The reaction O-H* + Hf(MeCp)2Me2 → O-Hf(MeCp)2Me* + CH4 (Hf(MeCp)2Me2 = dimethylbis(methylcyclopentadienyl)hafnium) at a full inhibitor layer of acetic acid (bound by AcOH + OH* → C2H3O2* + H2O; 3.4 per nm²) on a-SiO2 with a surface OH coverage of 4.1 per nm² (lateral cell area 1.45 nm², under 10 Pa of gas) was studied in transition-state theory on rev-vdW-DF2//r2SCAN+rVV10 (remark: not checked against measurements; a spectator ligand has slipped on or left its metal; one patch of a glass that a learned potential made; the slab has a lower form; with estimated vibrations), where its log10(r_net / s⁻¹) per site at 150 °C, competing reactions neglected equals -12.1, its log10(r_net / s⁻¹) per site at 250 °C, competing reactions neglected equals -10.2 and its log10(r_net / s⁻¹) per site at 350 °C, competing reactions neglected equals -8.9.
The reaction N-[C2H6ClSi]* + Ru(EtCp)2 → N-Ru(EtCp)* + [C2H6ClSi]EtCp (Ru(EtCp)2 = bis(ethylcyclopentadienyl)ruthenium) at a full inhibitor layer of dichlorodimethylsilane (bound by SiMe2Cl2 + H* → SiC2H6Cl* + HCl; 2.6 per nm²), less one molecule per cell, on amorphous Si3N4 with 4.3 NH2 and 4.3 NH per nm² (1.16 nm² cell, gas at 10 Pa) was studied in transition-state theory on ωB97M-V//r2SCAN+rVV10 (remark: not checked against measurements; from a constrained structure, not a true saddle; its edge-sharing tetrahedra may be unusually reactive; one patch of a glass that a learned potential made; the final products' energy is unknown; the slab has a lower form; with estimated vibrations), where its log10(r_net / s⁻¹) per site at 150 °C, competing reactions neglected equals -63.3, its log10(r_net / s⁻¹) per site at 250 °C, competing reactions neglected equals -51.4 and its log10(r_net / s⁻¹) per site at 350 °C, competing reactions neglected equals -43.4.
The reaction Hf(NEtMe)4 → C12H31HfN4* + H* (by C-H scission; Hf(NEtMe)4 = tetrakis(ethylmethylamido)hafnium) at a full inhibitor layer of butanethiol (bound by BuSH → C4H9S* + ½ H2; 5.7 per nm²) on clean Ru(0001) (lateral cell area 1.57 nm², under 10 Pa of gas) was studied in transition-state theory on rev-vdW-DF2//r2SCAN+rVV10 (remark: not checked against measurements; from a constrained structure, not a true saddle; the final products' energy is unknown; with estimated vibrations), where its log10(r_net / s⁻¹) per site at 150 °C, competing reactions neglected equals -72.0, its log10(r_net / s⁻¹) per site at 250 °C, competing reactions neglected equals -59.6 and its log10(r_net / s⁻¹) per site at 350 °C, competing reactions neglected equals -51.1.
The reaction Ru(C6H6)(chd) → Ru(chd)* + C6H6* (and then C6H6 leaves to the gas; Ru(C6H6)(chd) = (benzene)(1,3-cyclohexadiene)ruthenium) on bare TiN(100) (1.16 nm² cell, gas at 10 Pa) was studied in transition-state theory on rev-vdW-DF2//r2SCAN+rVV10 (remark: this method missed its lab check on sticking probabilities; a higher saddle may lie on the way; an upper limit; the adsorbed molecule has a nearly broken bond), where its log10(r_net / s⁻¹) per site at 150 °C, competing reactions neglected equals 4.2, its log10(r_net / s⁻¹) per site at 250 °C, competing reactions neglected equals 4.1, its log10(r_net / s⁻¹) per site at 350 °C, competing reactions neglected equals 3.9 and its log10(r_net / s⁻¹) per site at 450 °C, competing reactions neglected equals 3.5.
The reaction [C4H4N]* + HfCp(NMe2)3 → NMe2* + [C4H4N]Hf(C5H5)(NMe2)2 (HfCp(NMe2)3 = (cyclopentadienyl)tris(dimethylamido)hafnium) at a full inhibitor layer of pyrrole (bound by pyrrole + OH* → C4H4N* + H2O; 3.3 per nm²) on a-HfO2 with a surface OH coverage of 6.7 per nm² (lateral cell area 1.19 nm², under 10 Pa of gas) was studied in transition-state theory on r2SCAN+rVV10 (remark: not checked against measurements; an unconfirmed saddle; one patch of a glass that a learned potential made; with estimated vibrations), where its log10(r_net / s⁻¹) per site at 150 °C, competing reactions neglected equals -10.7, its log10(r_net / s⁻¹) per site at 250 °C, competing reactions neglected equals -9.8 and its log10(r_net / s⁻¹) per site at 350 °C, competing reactions neglected equals -9.1.
The reaction Zr(NMe2)4 → C8H23N4Zr* + H* (by C-H scission; Zr(NMe2)4 = tetrakis(dimethylamido)zirconium) on clean Mo(110) (lateral cell area 1.12 nm², under 10 Pa of gas) was studied in transition-state theory on rev-vdW-DF2//r2SCAN+rVV10 (remark: this method missed its lab check on sticking probabilities; crowded by its periodic images; with estimated vibrations), where its log10(r_net / s⁻¹) per site at 150 °C, competing reactions neglected equals 4.2, its log10(r_net / s⁻¹) per site at 250 °C, competing reactions neglected equals 4.1, its log10(r_net / s⁻¹) per site at 350 °C, competing reactions neglected equals 4.1 and its log10(r_net / s⁻¹) per site at 450 °C, competing reactions neglected equals 4.1.
Within transition-state theory on optB88-vdW//r2SCAN+rVV10, the reaction RuO4 → RuO3* + O* at a full inhibitor layer of diethyl sulfide (bound by Et2S → C4H9S* + ½ H2; 2.7 per nm²) on bare Cu(111) (1.48 nm² cell, gas at 10 Pa) (remark: not checked against measurements; from a constrained structure, not a true saddle; the inhibitors move aside, over an unknown barrier; the product can fall back, so it assumes a further step that takes 1 s; with estimated vibrations) is found to have a log10(r_net / s⁻¹) per site at 150 °C, competing reactions neglected of -7.0, a log10(r_net / s⁻¹) per site at 250 °C, competing reactions neglected of -5.5 and a log10(r_net / s⁻¹) per site at 350 °C, competing reactions neglected of -4.5.
Within transition-state theory on rev-vdW-DF2//r2SCAN+rVV10, the reaction HfI4 → HfI3* + I* at a full inhibitor layer of acetylacetone (enol) (bound by Hacac → C5H7O2* + ½ H2; 2.7 per nm²), less one molecule per cell, on clean W(110) (lateral cell area 1.48 nm², under 10 Pa of gas) (remark: not checked against measurements; the product can fall back, so it assumes a further step that takes 1 s; with estimated vibrations) is found to have a log10(r_net / s⁻¹) per site at 150 °C, competing reactions neglected of -6.5, a log10(r_net / s⁻¹) per site at 250 °C, competing reactions neglected of -5.1 and a log10(r_net / s⁻¹) per site at 350 °C, competing reactions neglected of -4.1.
The reaction MoOF4 → MoOF3* + F* at a full inhibitor layer of (dimethylamino)trimethylsilane (bound by SiMe3(NMe2) + H* → SiC3H9* + C2H7N; 2.7 per nm²), less one molecule per cell, on amorphous Al2O3 with 7.2 OH per nm² (1.11 nm² cell, gas at 10 Pa) was studied in transition-state theory on optB88-vdW//r2SCAN+rVV10 (remark: not checked against measurements; no saddle was found; one patch of a glass that a learned potential made; the product can fall back, so it assumes a further step that takes 1 s; the products lie above the transition state; the slab has a lower form; with estimated vibrations), where its log10(r_net / s⁻¹) per site at 250 °C, competing reactions neglected equals -6.0, its log10(r_net / s⁻¹) per site at 400 °C, competing reactions neglected equals -7.3 and its log10(r_net / s⁻¹) per site at 550 °C, competing reactions neglected equals -8.5.